Simulation summary

[r2SCAN+rVV10 on r2SCAN geometries] an extra In atom in organosilicate glass (SiCOH) with one methyl group to three Si, charge +1, mean over cells (remark: not checked against measurements; the glass is a bond-switching model): barrier to migrate 10 Å from its lowest site = 0.56 eV
[r2SCAN+rVV10 on r2SCAN geometries] extra zinc atom in amorphous SiOₓ where x = 1.5, q = 0 e, averaged over the simulation cells (remark: not checked against measurements; the glass is a bond-switching model): barrier to migrate 10 Å from its lowest site = 1.26 eV
[DD-PBE0 on r2SCAN geometries] single interstitial Al atom in a-Y2O3, q = +3 e, averaged over the simulation cells (remark: not checked against measurements; a learned potential made the glass; may be too low, as a lower state was found): barrier to migrate 10 Å from its lowest site = 3.81 eV
[r2SCAN+rVV10 on r2SCAN geometries] interstitial metal atom, Cu, in a-SiN:H with hydrogen concentration of 20 at.%, q = 0 e, averaged over the simulation cells (remark: not checked against measurements; the glass is a bond-switching model; charge or spin leaves the guest in some cells; the guest binds to a flaw of the glass in some cells): barrier to migrate 10 Å from its lowest site = 1.57 eV
[PBEsol on r2SCAN geometries] single interstitial Al atom in a-SnO2, q = +3 e, averaged over the simulation cells (remark: not checked against measurements; a learned potential made the glass; charge or spin leaves the guest in some cells; a lower path may be missing): barrier to migrate 10 Å from its lowest site = 2.89 eV
[r2SCAN+rVV10 on r2SCAN geometries] interstitial Ge in organosilicate glass (SiCOH) with a CH3/Si ratio of 2/3, q = 0 e, averaged over the simulation cells (remark: not checked against measurements; the glass is a bond-switching model; an electronic state is unsure): barrier to migrate 10 Å from its lowest site = 2.56 eV
[r2SCAN+rVV10 on r2SCAN geometries] an extra Ca atom in amorphous Si4O5N2, charge 0, mean over cells (remark: not checked against measurements; a learned potential made the glass; a lower path may be missing): barrier to migrate 10 Å from its lowest site = 2.56 eV
[r2SCAN] single Ga interstitial in amorphous sp² BN, q = +1 e, averaged over the simulation cells (remark: not checked against measurements; the glass is a bond-switching model; may be too low, as a lower state was found): barrier to migrate 10 Å from its lowest site = 3.11 eV